Calculated properties

| formula | case | functional | ¹⁷O Fermi contact term [MHz] | anisotropic part b of the ¹⁷O hyperfine interaction (A∥ = a_iso + 2b) [MHz] | ¹⁷O C_Q [MHz] | net unpaired spin inside the atomic Voronoi polyhedron [electrons] |
|---|---|---|---|---|---|---|
| monoclinic HfO₂ | nearest-neighbor La_Hf–Liᵢ pair, charge +2, spin 1, about C1 symmetry, nucleus: O with 1 O at 2.10 Å and 4 Hf at 2.17 to 2.49 Å, 4.81 Å from the atom with the most spin | PBEsol on HSE06 geometries | -24.4 | -31.3 | -5.53 | 0.394 |